CoNiB (Ima2); SevenNet-l3i5 (machine-learned potential); VRH shear modulus G: 102.0 GPa; Young's modulus (Voigt–Reuss–Hill average): 270.5 GPa; ν_VRH: 0.325; longitudinal sound velocity vl (polycrystalline): 6.936 km s⁻¹; transverse wave speed cT in a polycrystalline solid: 3.531 km s⁻¹; Debye temperature from elastic constants: 573.1 K
SnBiSbTe4 (R3m), sheet, 1 layer; r²SCAN+rVV10 (remark: doubtful: it includes the strain energy of another functional's geometry); formation enthalpy: -0.18 eV atom⁻¹
hexagonal WO3 (P6/mmm); SevenNet-l3i5 (machine-learned potential); stiffness matrix element C44: 51.74 GPa
Si7Ge6Sn (Cm, No. 8), V_{Si}^{0} (site 7 of 7), 42-atom host supercell, chemical potentials taken from the elemental phases; r2SCAN meta-GGA (remark: doubtful: it includes the strain energy of another functional's geometry); formation energy: 3.15 eV
Fe3Co2 (R-3m, No. 166); GGA-PBEsol; magnetic moment: 2.25 μB per atom
Si3C2Ge (P21, No. 4), Bi_{Ge}, substituted fraction x = 1/4; r²SCAN+SOC; density of states within about 0.4 eV of the Fermi energy: 0.122 states/eV per atom
GeSi3 (P3m1), neutral Ge vacancy (site 1 of 3), 48-atom cell, Si-rich; r²SCAN+rVV10 (remark: doubtful: it includes the strain energy of another functional's geometry); formation energy: 3.94 eV
NiAg (11-20) (P-6m2, No. 187), 5.5-Å-thick slab; GGA-PBE; density of states within about 0.2 eV of the Fermi energy: 1.205 states/eV per atom; largest single-site spin moment (m_max): 0.531 μ_B